We ran r2SCAN+rVV10 on ZnCl2 in P21/c, monoclinic and found that its me* is 0.43 m₀.
When KHgMnBr5 in C2/c is calculated with r2SCAN+U+rVV10, the me* is 0.60 m₀.